Within HSE, F_O in amorphous In-Ga oxide (In:Ga = 3:1) (mean over 3 sites with 2 In + 1 Ga around the defect's anion) (remark: a learned potential made the glass; not checked against measurements; a lower hop is often missed; one hop doesn't show how mobile it is) is found to have a lowest single-hop barrier (charge +1, F moves to another place) of 1.70 eV.
Within HSE, O at an interstitial site in a-In2O3 (mean over 8 sites with 4 In around the defect's anion) (remark: a learned potential made the glass; not checked against measurements; it may sooner change its charge at most sites; a lower hop is often missed) is found to have a lowest single-hop barrier (charge -2, the spare oxide ion moves on) of 0.98 eV.
amorphous indium gallium zinc oxide (In:Ga:Zn = 1:3:2 in atomic ratio) with interstitial fluorine (mean across sites) was studied in HSE06 (relaxed in HSE06) (remark: a learned potential made the glass; not checked against measurements; a lower hop is often missed; one hop doesn't show how mobile it is), where its lowest single-hop barrier (charge -1, F moves to another place) equals 1.13 eV.
an O vacancy holding one H in amorphous In-Sn-Zn oxide (In:Sn:Zn = 3:1:2) (mean over sites) was studied in HSE (remark: a learned potential made the glass; not checked against measurements; only 6 of 12 sites gave a value; in r2SCAN it would probably ionise first at some sites), where its lowest single-hop barrier (charge +1, H moves among the metals) equals 1.28 eV.
hydrogen interstitial defect in a-Sn-Zn-O, Sn/Zn = 2/1 (mean across sites) was studied in HSE (remark: a learned potential made the glass; not checked against measurements), where its lowest single-hop barrier (charge +1, the proton moves to another O) equals 0.62 eV.
single hydrogen atom at an oxygen vacancy site in amorphous In-Al-Zn oxide, cation ratio In:Al:Zn = 3:1:2 (mean across sites) was studied in r²SCAN (remark: a learned potential made the glass; not checked against measurements; in r2SCAN it would probably ionise first at some sites), where its lowest single-hop barrier (charge +1, H moves among the metals) equals 1.33 eV and its lowest single-hop barrier (charge +1, from H on metal to a hydroxyl) equals 0.98 eV.
fluorine interstitial defect in a-In-Zn-O, In/Zn = 1/2 (mean across sites) was studied in DD-PBE0 (remark: a learned potential made the glass; not checked against measurements; a lower hop is often missed; one hop doesn't show how mobile it is), where its lowest single-hop barrier (charge -1, F moves to another place) equals 0.98 eV.
Within DD-PBE0, an interstitial O2 molecule in amorphous In-Ga-Zn oxide (In:Ga:Zn = 4:1:1) (mean over sites beside voids) (remark: a learned potential made the glass; not checked against measurements; it may sooner change its charge at most sites; a lower hop is often missed; one hop doesn't show how mobile it is; the sites that gave a value needn't be typical) is found to have a lowest single-hop barrier (charge 0, O2 moves to another place) of 1.72 eV.
Within HISS, the N2 interstitial in amorphous InGaZnO4 with a low mass density of 5.24 g cm⁻³ (void-adjacent site average) (remark: a learned potential made the glass; not checked against measurements; a lower hop is often missed; one hop doesn't show how mobile it is; the sites that gave a value needn't be typical) is found to have a lowest single-hop barrier (charge 0, N2 moves to another place) of 1.87 eV.
interstitial O2 in a-Ga2O3 (void-adjacent site average) was studied in HISS (remark: a learned potential made the glass; not checked against measurements; only 4 of 8 sites gave a value; it may sooner change its charge at most sites; a lower hop is often missed; one hop doesn't show how mobile it is; the sites that gave a value needn't be typical), where its lowest single-hop barrier (charge 0, O2 moves to another place) equals 2.95 eV.
interstitial F in amorphous In-Ga-Zn oxide (In:Ga:Zn = 1:2:1) (mean over sites) was studied in HSE (remark: a learned potential made the glass; not checked against measurements; a lower hop is often missed; one hop doesn't show how mobile it is), where its lowest single-hop barrier (charge -1, F moves to another place) equals 0.93 eV.
interstitial F in amorphous Ga-Zn oxide (Ga:Zn = 1:5) (mean over 5 sites with 2 Zn around the defect's anion) was studied in HSE (remark: a learned potential made the glass; not checked against measurements; a lower hop is often missed; one hop doesn't show how mobile it is), where its lowest single-hop barrier (charge -1, F moves to another place) equals 0.84 eV.
an O vacancy holding one H in amorphous Al-Sn-Zn oxide (Al:Sn:Zn = 1:2:4) (mean over sites) was studied in r²SCAN (remark: a learned potential made the glass; not checked against measurements), where its lowest single-hop barrier (charge +1, from H on metal to a hydroxyl) equals 1.23 eV and its lowest single-hop barrier (charge +1, H moves among the metals) equals 1.62 eV.